DFT results

Task: estimate the optPBE-vdW result for a neutral Cu vacancy in Nb2CuSn [P4/mmm] (32-atom cell).
Answer: density of states within about 0.4 eV of the Fermi level 0.563 states/eV per atom